First-principles data

HgCd2Te3 (space group Cmc21)
functional: r²SCAN
formation energy per atom: -0.4 eV per atom

Li3Ir (space group Pnma)
functional: r²SCAN
formation energy per atom: -0.1 eV per atom

Ti2MoCu (space group No. 123)
functional: r²SCAN
formation energy per atom: -0.1 eV per atom

Zr4AsTe5 (space group No. 12)
functional: r²SCAN
formation energy per atom: -1.1 eV per atom

ZrV2H4 (space group No. 88)
functional: r²SCAN
formation energy per atom: -0.4 eV per atom

Ba2SnSe3F2 (space group No. 62)
functional: r²SCAN
formation energy per atom: -2.4 eV per atom

BaHf(BO3)2 (space group R-3)
functional: r²SCAN
formation energy per atom: -3.2 eV per atom

Sr2CaBN3 (space group No. 123)
functional: HSE06
formation energy per atom: -1.0 eV per atom

Mg2Ir2Ge (space group No. 71)
functional: PBEsol
formation energy per atom: -0.4 eV per atom

ordered inverse spinel Zn2TiO4
functional: r2SCANh
formation energy per atom: -2.4 eV per atom
expt.: formation enthalpy = -1649.8 kJ/mol (tetragonal, 298 K)

CoRhS4 (space group P21/c)
functional: r²SCAN
formation energy per atom: -0.5 eV per atom

stannite-type Cu2CdSiTe4
functional: r²SCAN
formation energy per atom: -0.2 eV per atom

In4Se3 (space group Pnnm)
functional: r2SCAN+rVV10
formation energy per atom: -0.6 eV per atom

Cr2Sb2O11 (space group No. 155)
functional: r2SCAN+U
formation energy per atom: -1.5 eV per atom

Y2AlS (space group No. 63)
functional: r²SCAN
formation energy per atom: -1.4 eV per atom

Pd5TlP (space group P4/mmm)
functional: r²SCAN
formation energy per atom: -0.4 eV per atom